Computed values

Crystal, Space group, Method, Rigidity modulus [GPa], Modulus of elasticity [GPa]
cubic Fe2BeAl3, Fd-3m, r²SCAN, 78, 192